We ran r²SCAN ΔSCF on r²SCAN+rVV10 geometries on a surface Hf atom (bonded to 6 O, and to O of the adsorbate; 0.8 Å below the adsorbate-free surface's top heavy atom) beside intact adsorbed Si(OEt)4 on pristine (-111) facet of m-HfO2 (areal coverage of 0.76 per square nanometer) (remark: its lab check passed, but had no case like this; less sure for a transition metal in a compound) and found that its Hf 4f7/2 BE shift from the substrate signal is -0.14 eV, its Hf 4f7/2 initial-state shift vs. the substrate line is -0.27 eV and its final-state (screening) contribution to the Hf 4f7/2 binding energy shift from the substrate line is 0.13 eV.